[r2SCAN meta-GGA] Y5B (P2/c): density = 4.39 g/cm³, E_compound − E_competing phases = 37 meV per atom, atomisation energy per atom = 4.59 eV per atom, total DOS at the Fermi energy = 0.78 per eV per atom
[HSE06 hybrid DFT] Li5AsO (C2/m): calculated direct gap E_g^dir = 2.49 eV, calculated band gap with SOC = 2.10 eV
[r2SCAN+rVV10] Co2Te3 (R-3): G = 44 GPa, modulus of elasticity = 110 GPa
[r2SCAN+U] cobalt(III) fluoride (I4_1/a): net magnetization = 0.00 μB/atom